DFT results

r²SCAN+D3(BJ)-ATM predicts that Se-site P (3-fold site) in monoclinic Bi2Se3O10 (C2/c, no. 15) (substituted fraction x = 1/6) has a calculated HOMO-LUMO energy gap ΔE_HL of 1.310 eV. DFT (PBEsol) predicts that Ga19Pb2N9P12 (P1) (close pair) has a calculated HOMO-LUMO energy gap ΔE_HL of 0.000 eV. vdW-DF-C09 predicts that rhombohedral graphite (carbon) has a calculated HOMO-LUMO energy gap ΔE_HL of 0.000 eV. DFT-LDA gives I substituting for S (site 3 of 8) in Cd5Hg3S8 (P3m1) (1 in 24) a calculated HOMO-LUMO energy gap ΔE_HL of 0.000 eV. WC predicts that a neutral Ga-site vacancy (site 1 of 2) in trigonal Ga2AlBP4 (P3m1, no. 156) (supercell size: 32 atoms) has a calculated HOMO-LUMO energy gap ΔE_HL of 0.000 eV. DFT (PBEsol) predicts that Sn-site Lu in L12 Pd3Sn (Pm-3m, no. 221) (12.5% Lu doping) has a calculated HOMO-LUMO energy gap ΔE_HL of 0.000 eV. r²SCAN0 gives Be6Cd2Zn4Te11Br (P3m1) (far pair) a calculated HOMO-LUMO energy gap ΔE_HL of 2.312 eV. SCAN predicts that Mg-site Ta in orthorhombic MgB4 (magnesium tetraboride) (Pnma, no. 62) (substituted fraction x = 1/8) has a calculated HOMO-LUMO energy gap ΔE_HL of 0.000 eV. hybrid DFT (HSE06) predicts that V3Ga2C (P4132) has a calculated HOMO-LUMO energy gap ΔE_HL of 0.000 eV. rev-vdW-DF2 predicts that Ir substituting for Nb (site 1 of 2) in BiNbO4 (P-1) (1 in 4) has a calculated HOMO-LUMO energy gap ΔE_HL of 0.064 eV. r²SCAN0 predicts that N-site C (site 2 of 3) in α-phosphorus(V) nitride (C2/c, no. 15) (substituted fraction x = 1/20) has a calculated HOMO-LUMO energy gap ΔE_HL of 3.364 eV, a net spin magnetic moment per cell of 1 μB and a maximum site-projected spin moment of 0.428 μB. hybrid DFT (HSE06) predicts that Mn-site Cr in rhombohedral PdBi2MnO6 (R3, no. 146) (substituted fraction x = 1/4) (remark: not the ground state; doubtful: the cells may be in different spin or electronic states, so their differences needn't come from the stated change) has a calculated HOMO-LUMO energy gap ΔE_HL of 0.000 eV and a net spin magnetic moment per cell of 13 μB. DSH predicts that Si-site Se (site 1 of 7) in 21R-carborundum (14.3% Se doping) has a calculated HOMO-LUMO energy gap ΔE_HL of 0.000 eV. PBEsol+D3(BJ) gives trigonal In5AlN5As (P3m1, no. 156) a calculated HOMO-LUMO energy gap ΔE_HL of 0.000 eV. DFT (PBEsol) predicts that As-site Sn in monoclinic Bi3AsS3 (P2_1/m, no. 11) (substituted fraction x = 1/4) has a calculated HOMO-LUMO energy gap ΔE_HL of 0.000 eV. r²SCAN+D3(BJ) gives a neutral interstitial Li atom in rhombohedral NaAg2AlF6 (R-3, no. 148) (supercell size: 30 atoms) a calculated HOMO-LUMO energy gap ΔE_HL of 0.000 eV. N12 predicts that monoclinic Ag2HgGeSTe3 (Cm, no. 8) has a calculated HOMO-LUMO energy gap ΔE_HL of 0.126 eV. hybrid DFT (HSE06) predicts that Ti-site Ir in orthorhombic perovskite barium metatitanate (substituted fraction x = 1/6) has a calculated HOMO-LUMO energy gap ΔE_HL of 1.492 eV, a net spin magnetic moment per cell of 1 μB and a maximum site-projected spin moment of 0.523 μB. DFT (PBEsol) gives trigonal In6Ga12As3BiSb14 (P31m, no. 157) a calculated HOMO-LUMO energy gap ΔE_HL of 0.000 eV. DFT-LDA predicts that Sr substituting for In (site 1 of 2) in gamma-InSe (R3m) (1 in 14) has a calculated HOMO-LUMO energy gap ΔE_HL of 0.000 eV. TASK gives double perovskite Ba2CoReO6 (remark: not the ground state; doubtful) a calculated HOMO-LUMO energy gap ΔE_HL of 0.000 eV. hybrid DFT (HSE06) predicts that Co substituting for Ca in Ca2Ta2O7 (Fd-3m) (1 in 8) has a calculated HOMO-LUMO energy gap ΔE_HL of 3.642 eV, a net spin magnetic moment per cell of 3 μB and a maximum site-projected spin moment of 2.605 μB. optB88-vdW gives neutral Sb on the Ga site (site 1 of 6) in monoclinic InGa6P3Sb4 (Cm, no. 8) (supercell size: 42 atoms) a calculated HOMO-LUMO energy gap ΔE_HL of 0.000 eV. hybrid DFT (HSE06) gives PbSnSeTe (P2/m) a calculated HOMO-LUMO energy gap ΔE_HL of 0.066 eV. DFT-LDA predicts that orthorhombic RuPb3O6 (Cmc2_1, no. 36) has a calculated HOMO-LUMO energy gap ΔE_HL of 0.000 eV. M08-HX gives a neutral O-site vacancy (site 1 of 8) in monoclinic MgZn3W4O16 (P2, no. 3) (supercell size: 24 atoms) a calculated HOMO-LUMO energy gap ΔE_HL of 3.878 eV, a net spin magnetic moment per cell of 2 μB and a maximum site-projected spin moment of 1.322 μB. HISS predicts that Rh substituting for Ir in Cs3IrO4 (I4/mmm) (1 in 4) has a calculated HOMO-LUMO energy gap ΔE_HL of 1.674 eV, a net spin magnetic moment per cell of 8 μB and a maximum site-projected spin moment of 0.873 μB. DFT (PBEsol) predicts that As substituting for P (next to 4 Al) in GaAl5N4P2 (P3m1) (1 in 8) has a calculated HOMO-LUMO energy gap ΔE_HL of 0.000 eV. hybrid DFT (HSE06) predicts that a neutral Sc-site vacancy (site 2 of 3) in monoclinic Sc6Cu2O (P2_1/c, no. 14) (supercell size: 36 atoms) has a calculated HOMO-LUMO energy gap ΔE_HL of 0.000 eV. B3PW91 gives neutral Mg on the In site (site 1 of 2) in monoclinic Mg3In2SnO8 (Cm, no. 8) (supercell size: 28 atoms) a calculated HOMO-LUMO energy gap ΔE_HL of 0.000 eV, a net spin magnetic moment per cell of 1 μB and a maximum site-projected spin moment of 0.227 μB. hybrid DFT (HSE06) predicts that neutral Ni on the Sb site (site 2 of 3) in monoclinic Nb3Ni5Sb5 (C2, no. 5) (supercell size: 26 atoms) has a calculated HOMO-LUMO energy gap ΔE_HL of 0.000 eV. SCAN predicts that Al-site vanadium in orthorhombic Al2O3 (aluminum(III) oxide) (Pbcn, no. 60) (12.5% V doping) has a calculated HOMO-LUMO energy gap ΔE_HL of 1.218 eV.